Simulation summary

Experimentally, GaSe (phase not stated) has an electron affinity of 3.35 eV. At the PBE+D3(BJ) level, a nanosheet of β-gallium selenide (P6₃/mmc) (3-layer stack) shows an E_vac − E_CBM of 4.01 eV.
At the DFT-LDA level, the (112̄0) Ga₂AlP₃ surface (P3m1) (3.9 Å thick layer) shows an E_vac − E_CBM of 3.84 eV.